We ran r²SCAN on F segregated to the coincidence interface between Ir(111) and N-terminated wurtzite AlN(000-1) (most stable site, solute coverage 1 atom per 0.77 nm², 4:3 coincidence cell, 30° rotation, AlN strained 1% and 1%) (remark: an idealized interface, with no sites tried inside the AlN) and found that its shortest F-Al distance from the solute is 1.84 Å, its shortest F-Ir distance from the solute is 2.49 Å, its shortest F-N distance from the solute is 2.52 Å, its Bader charge of the F solute is -0.81 e and its Voronoi volume of the F solute is 13.3 Å³.